Cs₂LaInBr₆ [No. 14] by r²SCAN+rVV10 → mean atoms-in-molecules (AIM) basin volume for Cs 40.1 Å³, mean atoms-in-molecules (AIM) basin volume for La 21.6 Å³, mean atoms-in-molecules (AIM) basin volume for In 30.4 Å³, mean atoms-in-molecules (AIM) basin volume for Br 43.8 Å³
Mg₃Ni₃PdO₈ [No. 166] by r²SCAN+U → mean atoms-in-molecules (AIM) basin volume for Mg 4.5 Å³, mean atoms-in-molecules (AIM) basin volume for Ni 8.8 Å³, mean atoms-in-molecules (AIM) basin volume for Pd 10.2 Å³, mean atoms-in-molecules (AIM) basin volume for O 12.4 Å³
C₁₆H₁₃Cl₂N₃S [No. 15] by r²SCAN+rVV10 → mean atoms-in-molecules (AIM) basin volume for C 10.1 Å³, mean atoms-in-molecules (AIM) basin volume for H 5.8 Å³, mean atoms-in-molecules (AIM) basin volume for N 14.2 Å³, mean atoms-in-molecules (AIM) basin volume for S 33.3 Å³, mean atoms-in-molecules (AIM) basin volume for Cl 30.7 Å³
LiPaSn2S5 [Cmc21] by r²SCAN+rVV10 → mean atoms-in-molecules (AIM) basin volume for Li 3.7 Å³, mean atoms-in-molecules (AIM) basin volume for Pa 18.7 Å³, mean atoms-in-molecules (AIM) basin volume for Sn 24.6 Å³, mean atoms-in-molecules (AIM) basin volume for S 29.6 Å³
Sr₂PdAu₃Sb₄ [No. 115] by r²SCAN+rVV10 → mean atoms-in-molecules (AIM) basin volume for Sr 20.2 Å³, mean atoms-in-molecules (AIM) basin volume for Pd 22.2 Å³, mean atoms-in-molecules (AIM) basin volume for Au 26.8 Å³, mean atoms-in-molecules (AIM) basin volume for Sb 26.4 Å³
Rb₃Tl₄Cl₈ [No. 12] by r²SCAN+rVV10 → mean atoms-in-molecules (AIM) basin volume for Rb 27.8 Å³, mean atoms-in-molecules (AIM) basin volume for Tl 30.9 Å³, mean atoms-in-molecules (AIM) basin volume for Cl 34.7 Å³
manganese bismuth telluride [No. 12] by r²SCAN+rVV10 → mean atoms-in-molecules (AIM) basin volume for Bi 27.6 Å³, mean atoms-in-molecules (AIM) basin volume for Mn 14.3 Å³, mean atoms-in-molecules (AIM) basin volume for Te 39.0 Å³
BaAuGa₃ [No. 107] by r2SCAN meta-GGA → mean atoms-in-molecules (AIM) basin volume for Ba 25.7 Å³, mean atoms-in-molecules (AIM) basin volume for Au 27.4 Å³, mean atoms-in-molecules (AIM) basin volume for Ga 20.0 Å³
AgBi₂SbS₆ [No. 146] by r²SCAN+rVV10 → mean atoms-in-molecules (AIM) basin volume for Ag 21.8 Å³, mean atoms-in-molecules (AIM) basin volume for Bi 23.2 Å³, mean atoms-in-molecules (AIM) basin volume for Sb 15.4 Å³, mean atoms-in-molecules (AIM) basin volume for S 26.4 Å³
TiNiRuPt [No. 47] by r2SCAN meta-GGA → mean atoms-in-molecules (AIM) basin volume for Ti 8.7 Å³, mean atoms-in-molecules (AIM) basin volume for Ni 11.3 Å³, mean atoms-in-molecules (AIM) basin volume for Ru 15.7 Å³, mean atoms-in-molecules (AIM) basin volume for Pt 18.2 Å³
C9H7N5 [P-1] by r²SCAN+rVV10 → mean atoms-in-molecules (AIM) basin volume for C 10.1 Å³, mean atoms-in-molecules (AIM) basin volume for H 5.9 Å³, mean atoms-in-molecules (AIM) basin volume for N 14.6 Å³
La3MgGaSe7 [P63] by r²SCAN+rVV10 → mean atoms-in-molecules (AIM) basin volume for La 21.7 Å³, mean atoms-in-molecules (AIM) basin volume for Mg 5.8 Å³, mean atoms-in-molecules (AIM) basin volume for Ga 13.5 Å³, mean atoms-in-molecules (AIM) basin volume for Se 32.2 Å³
ScCoNiIn [No. 216] by r2SCAN meta-GGA → mean atoms-in-molecules (AIM) basin volume for Sc 10.3 Å³, mean atoms-in-molecules (AIM) basin volume for Co 15.8 Å³, mean atoms-in-molecules (AIM) basin volume for Ni 16.4 Å³, mean atoms-in-molecules (AIM) basin volume for In 18.5 Å³
Ni2CoAl [I4/mmm] by r2SCAN meta-GGA → mean atoms-in-molecules (AIM) basin volume for Ni 13.4 Å³, mean atoms-in-molecules (AIM) basin volume for Co 12.7 Å³, mean atoms-in-molecules (AIM) basin volume for Al 5.2 Å³
ordered Rb₀.₅K₂.₅Bi [No. 156] by r²SCAN+rVV10 → mean atoms-in-molecules (AIM) basin volume for Rb 36.2 Å³, mean atoms-in-molecules (AIM) basin volume for K 28.7 Å³, mean atoms-in-molecules (AIM) basin volume for Bi 88.1 Å³
HfSiP [No. 129] by r2SCAN meta-GGA → mean atoms-in-molecules (AIM) basin volume for Hf 12.7 Å³, mean atoms-in-molecules (AIM) basin volume for Si 17.2 Å³, mean atoms-in-molecules (AIM) basin volume for P 20.2 Å³
BaRhAg₂In₄ [No. 166] by r2SCAN meta-GGA → mean atoms-in-molecules (AIM) basin volume for Ba 31.1 Å³, mean atoms-in-molecules (AIM) basin volume for Rh 20.1 Å³, mean atoms-in-molecules (AIM) basin volume for Ag 23.3 Å³, mean atoms-in-molecules (AIM) basin volume for In 24.2 Å³
Ba2Ti2O5 [Pmmm] by r²SCAN+U → mean atoms-in-molecules (AIM) basin volume for Ba 21.7 Å³, mean atoms-in-molecules (AIM) basin volume for Ti 11.0 Å³, mean atoms-in-molecules (AIM) basin volume for O 12.8 Å³
MnPt6Cu [P4/mmm] by r2SCAN meta-GGA → mean atoms-in-molecules (AIM) basin volume for Mn 9.4 Å³, mean atoms-in-molecules (AIM) basin volume for Pt 16.3 Å³, mean atoms-in-molecules (AIM) basin volume for Cu 10.0 Å³
MgNiAl₄ [No. 63] by r2SCAN meta-GGA → mean atoms-in-molecules (AIM) basin volume for Mg 6.5 Å³, mean atoms-in-molecules (AIM) basin volume for Ni 29.8 Å³, mean atoms-in-molecules (AIM) basin volume for Al 15.3 Å³
ZnSn₄Sb₅ [No. 160] by r²SCAN+rVV10 → mean atoms-in-molecules (AIM) basin volume for Zn 18.8 Å³, mean atoms-in-molecules (AIM) basin volume for Sn 33.3 Å³, mean atoms-in-molecules (AIM) basin volume for Sb 39.4 Å³
Mn2Pd9Ga [P4/mmm] by r2SCAN meta-GGA → mean atoms-in-molecules (AIM) basin volume for Mn 10.8 Å³, mean atoms-in-molecules (AIM) basin volume for Pd 16.0 Å³, mean atoms-in-molecules (AIM) basin volume for Ga 11.9 Å³
CuRe₂(NH₃)₄O₈ [No. 2] by r²SCAN+U+rVV10 → mean atoms-in-molecules (AIM) basin volume for Cu 10.2 Å³, mean atoms-in-molecules (AIM) basin volume for Re 11.6 Å³, mean atoms-in-molecules (AIM) basin volume for O 17.1 Å³, mean atoms-in-molecules (AIM) basin volume for N 14.9 Å³, mean atoms-in-molecules (AIM) basin volume for H 3.2 Å³
GdAg₆O₈Cl [No. 225] by r2SCAN meta-GGA → mean atoms-in-molecules (AIM) basin volume for Ag 17.0 Å³, mean atoms-in-molecules (AIM) basin volume for Gd 14.1 Å³, mean atoms-in-molecules (AIM) basin volume for Cl 32.8 Å³, mean atoms-in-molecules (AIM) basin volume for O 12.0 Å³